DFT results

Task: estimate the GGA-PBEsol result for the (110) face of La5SiTe4 [I4/m] (14.2 Å slab).
Answer: surface energy 0.64 J/m2

Task: estimate the PET-MAD-S 1.6 (machine-learned potential) result for TiIr2Al8 [Immm].
Answer: bulk modulus 121 GPa

Task: estimate the HISS result for the (10-11) face of Ag3Ga2 [R-3] (12.0 Å slab).
Answer: work function 4.42 eV

Q: What does GGA-PBEsol give for the (100) face of SrMgPd [Pnma] (7.5 Å slab)?
A: The density of states within about 0.2 eV of the Fermi level is 0.413 states/eV per atom.